* Pt-Au compound PtAu2 in I4/mmm, neutral platinum antisite on the gold site, 27-atom supercell: r2SCAN-L density of states N(E) averaged over approximately EF ± 0.4 eV 0.505 states/eV per atom
* Ag-Al compound AgAl6 in I4/mmm, neutral vacancy on the aluminum sublattice (site 3 of 3), 35-atom supercell: r2SCAN average outward displacement of the defect's nearest neighbors -0.043 angstrom, max. displacement of host atoms 0.078 angstrom
* Hf2Mg3Sb8SrZr2 in C2/m: PET-OMat-S (machine-learned potential) formation energy per atom -0.4 eV per atom
* Mn-Pt compound MnPt8 in I4/mmm, neutral carbon interstitial defect, 27-atom supercell: PBEsol max. displacement of host atoms 0.088 angstrom
* HfZr3Sb2P2 in P3m1, neutral Hf-on-Sb antisite (next to 3 Hf and 3 Zr), 32-atom cell, from the pure elements: MACE-MPA-0 (machine-learned potential) formation energy 3.8 eV
* Ca-Al-Sn compound Ca3Al4Sn2 in P31m, neutral calcium antisite on the tin site, 54-atom supercell: r2SCAN density of states N(E) averaged over approximately EF ± 0.4 eV 0.337 states/eV per atom
* lithium cadmium cobalt nitride Li2CdCoN2 in Cm: SevenNet-l3i5 (machine-learned potential) GH 23.77 GPa, VRH Young's modulus 64.07 GPa, elastic tensor component C11 147.1 GPa, elastic tensor component C12 95.55 GPa, elastic tensor component C13 32.39 GPa, elastic tensor component C33 79.50 GPa
* ordered GeSe0.5Te0.5(11-20) surface in R3m, d_slab = 4.1 Å: HSE06 calculated Eg 1.4 eV
* Ga5InS2Te4 in Cm: BEEF-vdW hole effective mass mh* harmonically averaged over directions 0.650 mₑ
* Ag-Al compound Ag2Al in Fmmm: PBEsol calculated Eg 0.0 eV
* La-Zn-In-Ga compound La4Zn8In3Ga in Fmm2: r2SCAN calculated Eg 0.0 eV
* AgCNO in P21/m: vdW-DF-C09 hole effective mass mh* harmonically averaged over directions 1.610 mₑ
* BiSbSeTe2 in Cm: LDA calculated Eg 0.4 eV
* Hf-Ir-Ga compound Hf5IrGa2 in Fmmm, neutral vacancy on the iridium sublattice, 32-atom supercell, elemental reference states: PET-OMat-S (machine-learned potential) formation energy 3.9 eV
* chromium antimony trisulfide (CrSbS3) in Pnma, (001) surface plane, d_slab = 18.8 Å: HSE06 specific surface energy 0.1 J/m²
* lanthanum cobalt antimonide La4CoSb2 in Cmmm: BEEF-vdW average volume per atom 30 Å³ per atom
* Mo3Se4Te4Ti in P3m1, neutral vacancy on the molybdenum sublattice (site 2 of 3), 36-atom supercell: LDA largest single-site spin moment (m_max) 0.000 Bohr magnetons
* strontium sulfide Sr4S3 in R-3m, (10-11) surface plane, d_slab = 3.6 Å: r2SCAN average nearest-neighbor distance 2.899 angstrom, film thickness t from the outermost nuclear positions 2.584 angstrom, minimum nearest-neighbour distance 2.816 angstrom
* Ru-Rh-Co-Al compound Ru3Rh2CoAl6 in Immm, neutral cobalt antisite on the ruthenium site (site 2 of 2), 24-atom supercell: optB86b-vdW density of states N(E) averaged over approximately EF ± 0.4 eV 0.391 states/eV per atom
* Nb-Mo-Co compound NbMoCo4 in R-3m, neutral vacancy on the cobalt sublattice (site 1 of 3), 36-atom supercell, elemental reference states: PBEsol formation energy 1.8 eV
* zirconium orthogermanate (ZrGeO4) in C2/c, bismuth atom occupying a germanium lattice site, 1/4 substitution: MACE-MPA-0 (machine-learned potential) ΔE_sub 3.1 eV
* ordered Hf0.75Zr0.25Se3 in Cm: r2SCAN+rVV10 average volume per atom 24 Å³ per atom
* Sb2S2Te in R3m, sheet, 1 layer: rVV10 cleaving energy 0.5 J/m²
* AsBBaIr2 in I4mm: r2SCAN-L (remark: doubtful: it includes the strain energy of another functional's geometry) formation energy per atom -0.6 eV per atom